Simulation summary

[r²SCAN] Co4GaAl3 (Pmmm): G = 126 GPa, E-modulus = 305 GPa, Poisson ratio = 0.21, density ρ = 7.01 g cm⁻³, B = 175 GPa, universal anisotropy index A^U = 0.31
[r²SCAN] tetragonal hafnium titanium nitride Hf₂TiN₃ (I4/mmm, tetragonal): G = 168 GPa, E-modulus = 418 GPa, Poisson ratio = 0.25, density ρ = 11.2 g cm⁻³, B = 275 GPa, universal anisotropy index A^U = 0.33